DFT results

When CaAg2 (space group Imma) is calculated with r²SCAN, the elastic constant C44 is 14.4 GPa, the elastic constant C55 is 21.8 GPa and the elastic constant C66 is 13.8 GPa.
We ran r²SCAN on Y4AsP2S (space group P2/m) and found that its elastic constant C11 is 170 GPa, its elastic constant C12 is 43.5 GPa, its elastic constant C13 is 56.6 GPa, its elastic constant C22 is 170 GPa, its elastic constant C23 is 56.8 GPa and its elastic constant C33 is 155 GPa.
When Fe6TaTi5 (space group Cmmm) is calculated with r²SCAN, the elastic constant C11 is 254 GPa, the elastic constant C12 is 85.2 GPa, the elastic constant C13 is 75.8 GPa, the elastic constant C22 is 254 GPa, the elastic constant C23 is 76.3 GPa and the elastic constant C33 is 269 GPa.
We ran r²SCAN on BaCa2In6O12 (space group P-6) and found that its elastic constant C11 is 233 GPa, its elastic constant C12 is 106 GPa, its elastic constant C13 is 94.3 GPa, its elastic constant C33 is 296 GPa and its elastic constant C44 is 59.5 GPa.
When Nb2TiC2 (space group C2/c) is calculated with r²SCAN, the elastic constant C46 is 48.2 GPa.
When In2Ir2NiFeTi2 (space group P-4m2) is calculated with r²SCAN, the elastic constant C11 is 274 GPa, the elastic constant C12 is 101 GPa, the elastic constant C13 is 168 GPa, the elastic constant C33 is 208 GPa, the elastic constant C44 is 85.7 GPa and the elastic constant C66 is 13.0 GPa.
We ran r²SCAN on ZnIrLa4 (space group F-43m) and found that its elastic constant C11 is 72.3 GPa, its elastic constant C12 is 39.5 GPa and its elastic constant C44 is 20.1 GPa.
We ran r²SCAN+U+rVV10 on Mo2MnO8 (space group P-1) and found that its elastic constant C24 is 1.2 GPa, its elastic constant C25 is 0.7 GPa, its elastic constant C26 is -25.9 GPa, its elastic constant C34 is 10.2 GPa, its elastic constant C35 is -6.3 GPa and its elastic constant C36 is -3.9 GPa.
When Na3BO3 (space group P21/c) is calculated with r²SCAN, the elastic constant C11 is 128 GPa, the elastic constant C12 is 36.8 GPa, the elastic constant C13 is 32.4 GPa, the elastic constant C22 is 87.7 GPa, the elastic constant C23 is 44.2 GPa and the elastic constant C33 is 79.5 GPa.
When Sc5Ni4Ga (space group P4/mmm) is calculated with r²SCAN, the elastic constant C11 is 167 GPa, the elastic constant C12 is 76.3 GPa, the elastic constant C13 is 86.1 GPa, the elastic constant C33 is 153 GPa, the elastic constant C44 is 54.7 GPa and the elastic constant C66 is 55.3 GPa.
We ran r²SCAN on NZP-type sodium zirconium arsenate and found that its elastic constant C11 is 162 GPa, its elastic constant C12 is 77.6 GPa, its elastic constant C13 is 50.3 GPa, its elastic constant C33 is 98.3 GPa, its elastic constant C44 is 42.9 GPa and its elastic constant C14 is -6.2 GPa.
We ran r²SCAN+rVV10 on C18H32Cl2CoN12O4 (space group P-1) and found that its elastic constant C24 is -1.3 GPa, its elastic constant C25 is -2.7 GPa, its elastic constant C26 is -1.3 GPa, its elastic constant C34 is -1.7 GPa, its elastic constant C35 is 1.1 GPa and its elastic constant C36 is -1.3 GPa.